First-principles data

Crystal & Symmetry & System & Theory & Remark & Result \\
\hline
corundum (aluminum(III) oxide) & - & $\mathrm{Cu_{Al}}$ defect, charge +1, spin 1/2, about C1 symmetry, nucleus: O with 3 Al at 1.85 to 1.97 Å and 1 Cu at 1.94 Å, 1.94 Å from the atom with the most spin & HSE06 & - & smallest-magnitude principal value of the ¹⁷O hyperfine tensor -16.9 MHz; principal component of A(¹⁷O) with the second-largest magnitude -16.9 MHz; largest-magnitude principal value of the ¹⁷O hyperfine tensor -98.7 MHz; A$_{iso}$^core(¹⁷O) 22.0 MHz \\
TiCl$_{2}$ adsorbate on the Si/Ti-terminated Ti$_{5}$Si$_{3}$(0001) facet & - & - & rev-vdW-DF2 & the program warned about an electronic state; some starts fell apart, so it may be short-lived & shortest bond between an Ti atom of the adsorbate and an Ti atom of the surface 2.59 Å; shortest adsorbate-to-substrate Ti–Si bond distance 2.61 Å; shortest adsorbate-to-substrate Cl–Ti bond distance 2.47 Å; length of the longest Ti-Cl bond within the adsorbed species 2.42 Å \\
F_O defect in a-In-Ga-Zn-O with a cation ratio of In:Ga:Zn = 3:1:1 & - & O site, original bond lengths 2.00 Å (Ga) and 2.19, 2.32, 2.34 Å (In), Fermi energy at the CBM, relative to ½F$_{2}$ and ½O$_{2}$ & HSE06 & a learned potential made the glass; not checked against measurements; one site in one model & E$_{form}$, charge state +1 -1.22 eV; E$_{form}$, charge state -1 0.26 eV \\
bare, unpassivated ($\bar{1}$11) surface of the monoclinic polymorph of HfO$_{2}$ & - & surface Hf atom (bonded to 6 O, and to F of the adsorbate; 1.0 Å below the adsorbate-free surface's top heavy atom; one of 3 alike) beside reacted NF3 (split into NO (with O from the slab, with no bond to the surface) and 3 × F (on Hf)), 0.76 nm⁻² coverage & HSE06 ΔSCF on r2SCAN+rVV10 geometries & its lab check passed, but had no case like this; its calibration, in a metal, may not carry over; other products may be lower; less sure for a transition metal in a compound & Hf 4f7/2 binding energy (referenced to the vacuum level of the adsorbate-free surface, calibrated to one measured line) 21.71 eV \\
monoclinic indium gallium zinc oxide & P2/m & $\mathrm{Ir_{Ga}}$ defect, Ga and Zn ordered in rows, charge +3, spin 1/2, about Cs symmetry, nucleus: In with 6 O at 2.15 to 2.23 Å, 4.87 Å from the atom with the most spin & DD-PBE0 on HSE06 geometries & the isotropic part lacks core polarization & ¹¹⁵In isotropic hyperfine constant -12.3 MHz; b(¹¹⁵In) (A∥ = a + 2b) -0.18 MHz \\
interstitial H near the interface of pseudomorphic Si$_{0.5}$Ge$_{0.5}$ on Si(001) & - & bonded to 2 Si (charge +1) or 1 Si (charge -1), 1.4 Å into Si from interface 1 & TASK & one site in one model; the same calculation in HSE06 missed its lab check & spacing of the (q/q−1) and (q+1/q) charge transition levels, U_eff = ε(q/q−1) − ε(q+1/q), at q = 0 -0.39 eV \\
gaseous Hthd⁺ & - & doublet, cation of: 2,2,6,6-tetramethyl-3,5-heptanedione (enol) & ωB97X-D3(BJ) & - & Hirshfeld net atomic charge of the O with no bonded H neighbors -0.13 e; minimum Hirshfeld spin population on a single CH$_{3}$ group 0.00; highest Hirshfeld spin population on one CH$_{3}$ group 0.01; lowest Hirshfeld spin population on one C atom that bears no H 0.00; highest Hirshfeld spin population on one C atom that bears no H 0.07; Hirshfeld spin density on the OH group 0.13 \\
Si dangling bond with three Si back-bonds in the near-interface region of Si(001) covered by SiO$_{2}$ & - & d$_{int}$ = 0.8 Å (in Si, from interface #2) & HISS & one site in one model; the same calculation in HSE06 failed its lab check & spacing of the (q/q−1) and (q+1/q) charge transition levels, U_eff = ε(q/q−1) − ε(q+1/q), at q = 0 1.18 eV \\
β-gallium sesquioxide & C2/m & $\mathrm{Pb_{Ga}}$ defect, Wyckoff position 4i, 6-fold coordinated by O at 2.00 Å on average, chemical potentials chosen to minimize the formation energy, μ_Pb = -1.39 eV and μ_Ga = -3.57 eV referenced to the elements & r2SCAN with HSE06 band edges & not checked against measurements & formation energy (charge +1, Fermi level at VBM) -1.10 eV; formation energy (charge 0, Fermi level at VBM) 2.21 eV; formation energy (charge -1, Fermi level at VBM) 5.60 eV; midgap formation energy 0.99 eV \\
bare Ru(0001) surface & - & reaction MoO2Cl2 → MoO2Cl* + Cl* at a full inhibitor layer of pyridine (bound by pyridine → pyridine*; 2.5 per nm²), 1.57 nm² surface unit cell & optB88-vdW//r2SCAN+rVV10 & not checked against measurements; a lower path may exist; the inhibitors move aside, over an unknown barrier; the top may be a constrained point on the way into the layer & apparent activation energy relative to the separated reactants -0.61 eV \\
transition state 1 in the aqueous-phase Zr–O scission of the ZrO$_{2}$ model cluster Zr(OH)$_{3}$-OZr(OH)$_{3}$ by H$_{3}$PO$_{4}$ & - & 3 further explicit waters, etchant at 1 mol/L, a path on which the metal first binds the new group; at this point: Zr-O forms & ωB97M-V/SMD//B3LYP-D4 & - & Wiberg bond index (WBI) for the Zr-O bond to the departing group 0.85; IAO net charge q(Zr) of the central atom 1.79 e; net atomic charge of the leaving O from IAO population analysis -0.81 e; Wiberg index of the developing Zr···O bond 0.07 \\
sinoite (disilicon dinitride oxide) & - & $\mathrm{F_{i}}$ defect, at the energy minimum of the migration path & HSE06 & not checked against measurements & P$_{min}$ (q = -1, E$_{F}$ at VBM), lowest principal value of the elastic dipole tensor P$_{ij}$ (P > 0 for expansion) 2.2 eV; elastic dipole tensor, middle principal component, q = -1, E$_{F}$ at VBM, positive if the defect expands the lattice 4.3 eV; highest principal component of the elastic dipole tensor, P$_{max}$ (charge state -1, Fermi level at the valence band maximum, positive for expansion of the host) 11.8 eV \\
tetragonal (P42/nmc) HfO$_{2}$:Al with Al at a cation-site fraction of 6.25% and compensating V_O at an O-site fraction of 1.56% & - & fully relaxed, single Hf$_{30}$Al$_{2}$O$_{63}$ SQS & r2SCAN & not checked against measurements; the tetragonal cell is distorted, and is tetragonal only on average & pseudocubic lattice parameter, shortest axis 5.060 Å; b$_{pc}$ (a$_{pc}$ ≤ b$_{pc}$ ≤ c$_{pc}$) 5.061 Å; length of the longest pseudocubic cell edge 5.184 Å \\
amorphous In-Zn oxide (In:Zn = 1:3) & - & 12 O atoms (those within 4 Å of the defect) at an O vacancy holding one H (charge -1; as H on metal; the missing O was bonded to 1 In and 3 Zn; nearest metals Zn at 1.9 Å, Zn at 2.0 Å, Zn at 2.1 Å, In at 2.1 Å and Zn at 3.0 Å) & r2SCAN & not checked against measurements; a learned potential made the glass; it may ionize in a larger cell; metals trap two of the electrons, and in HSE06 such forms are almost never as stable as charge +1; without the cell's charged background, about 0.2 eV higher per unit of positive charge & initial-state ⟨E$_{B}$(defect) − E$_{B}$(no defect)⟩ for the O 1s level of the same atoms -0.07 eV \\
SiO2 on Si0.75Ge0.25(110) strained to Si & - & model's 72 O atoms bonded to two Si in the amorphous SiO2 in a stack & PBEsol on HSE06 geometries & atoms' shifts narrowly missed their lab check; one small model of the interface & average initial-state O 1s core-level shift relative to the mean binding energy inside the amorphous SiO$_{2}$ 0.02 eV; lowest initial-state O 1s BE shift with respect to the average line position inside the a-SiO$_{2}$ -0.22 eV; max initial-state ΔE$_{B}$(O 1s) relative to the average E$_{B}$ inside the amorphous SiO$_{2}$ 0.22 eV \\
(MeCp)Ir(CHD)–purge–N$_{2}$H$_{4}$–purge sequence for thermal ALD of Ir on Ir(211) & - & doses: 10 Pa for 2 s then 100 Pa for 10 s, with 5 s purges, chd: 1,3-cyclohexadiene & a mean-field microkinetic model on r2SCAN+rVV10//rev-vdW-DF2 (worse than guessing on published processes) & this model missed its lab check; every site acts as a step edge in the model; the precursor already loosens a ligand as it lands; the model has no sink for the precursor's carbon, so any that stays limits growth; unlimited, CVD-like growth from an endless supply of gas, with solid C favoured; not yet steady; may be a numerical spike & net GPC (Ir, 100 °C) 0.23 atoms/nm² \\
single gas-phase pair of neutral Zr and Nb atoms & - & state: lowest found, energy reference: free atoms & scalar-relativistic PBE0 & not checked against measurements & V(r = 0.3 Å) 9988.5 eV; V(r = 0.35 Å) 6723.1 eV; V(r = 0.4 Å) 4778.5 eV; V(r = 0.45 Å) 3391.6 eV; V(r = 0.5 Å) 2422.5 eV; V(r = 0.6 Å) 1340.5 eV \\
gas-phase ion-pair dissociation e⁻ + MoO$_{2}$FCl → MoO$_{2}$Cl⁺ + F⁻ + e⁻ & - & - & r2SCAN-D4//ωB97X-D3(BJ) & not checked against measurements & thermodynamic energy threshold E$_{thr}$ at 0 K 11.67 eV \\
one Fe atom on suspended single-layer 1H-WSe$_{2}$ with two adjacent Se2 double vacancies, each an empty column & - & relaxed adsorption geometry & r2SCAN+rVV10 & this method missed its lab check & normal distance to the central plane of the 2D layer 1.64 Å \\
Si$_{0.5}$Ge$_{0.5}$(100)-(2×1) with the dangling bond of every dimer atom saturated by one H & - & surface Si atom (bonded to H and Si, and to 2 O of the adsorbate; 0.4 Å above the adsorbate-free surface's top heavy atom) beside reacted O3 (split into O (on Si) and O2 (on Ge and Si)), 0.82 nm⁻² coverage & HSE06 ΔSCF on r2SCAN+rVV10 geometries & one random arrangement of the alloy; other products may be lower & Si 2p3/2 binding energy (referenced to the vacuum level of the adsorbate-free surface, calibrated to one measured line) 105.78 eV; ΔBE(Si 2p3/2) vs. the substrate peak 1.78 eV \\
single F atom inserted into amorphous TiN & - & one cell, most stable site, distances to neighboring Ti atoms 2.07, 2.14 and 2.57 Å, without ZPE correction & r2SCAN & not checked against measurements; a cell of the glass isn't fully settled; a most stable site has a host atom moved to another place, and a lower one may have been missed; a learned potential made the glass & solution energy per atom at the most stable site relative to F$_{2}$ gas -4.92 eV \\
gaseous GaMe2(NEtMe) & - & name: (ethylmethylamido)dimethylgallium & PBE0-D3(BJ)//ωB97X-D3(BJ) & not checked against measurements & adiabatic ionization energy (AIE) 7.17 eV \\
one Cr atom on free-standing monolayer 1H-MoS2 with three empty S columns about one ring & - & where it lands, in a periodic sheet of 75 atoms & r2SCAN+rVV10 & - & E$_{HOMO}$ − E$_{vac}$ (atom side) -5.58 eV; absolute LUMO level on the vacuum scale, atom side -5.16 eV \\
gaseous InMeF2⁻ & - & doublet, anion of: difluoro(methyl)indium & ωB97X-D3(BJ) & - & Hirshfeld atomic charge of In 0.24 e; methyl ligand charge (Hirshfeld) -0.29 e; Hirshfeld atomic charge of each F -0.47 e; Hirshfeld spin density on In 0.73; Hirshfeld spin on the Me ligand 0.18; Hirshfeld spin population per F atom 0.05 \\